{"compound": "SrNb2V2O11", "space_group": "Cm", "method": "r²SCAN", "calculated non-polar reference's band gap [eV]": 2.62}